{"formula": "hexagonal ZrBeSi", "sg": "P6₃/mmc, no. 194", "xc": "r2SCAN", "mass per unit volume [g/cm^3]": 4.89, "cohesive energy [eV/atom]": 5.50, "density of states at the Fermi energy [per eV per atom]": 0.136, "expt.": "density = 4.95 g/cm³ (filled NiAs type, X-ray diffraction)"}
{"formula": "Ti3Co4Rh2Sn3", "sg": "I4/mmm", "xc": "r2SCAN", "mass per unit volume [g/cm^3]": 8.95, "E_hull (compound itself excluded from the hull) [meV atom⁻¹]": 9, "cohesive energy [eV/atom]": 4.97, "density of states at the Fermi energy [per eV per atom]": 0.33}